Simulation summary

At the HSE06 hybrid DFT level, Ba6SrCa2Zn3 [#35] (+3% (001) biaxial strain, out-of-plane dimension fixed) shows a DOS near E_F (about ±0.4 eV) of 1.034 states/eV per atom, an E_strain of 7.722 meV atom⁻¹ and a half-trace of the in-plane stress tensor (compression negative) of 0.868 GPa.
At the HSE06 hybrid DFT level, TiMoCN [P31m] shows a DOS near E_F (about ±0.4 eV) of 0.355 states/eV per atom.
According to r2SCAN+SOC, TiTaSi [#139] has a DOS near E_F (about ±0.4 eV) of 0.560 states/eV per atom.
According to r2SCAN meta-GGA, Y4HfZrN6 [#12] (-2.4% biaxial strain parallel to (001)) has a DOS near E_F (about ±0.4 eV) of 0.181 states/eV per atom, an E_strain of 22.41 meV atom⁻¹ and a half-trace of the in-plane stress tensor (compression negative) of -11.46 GPa.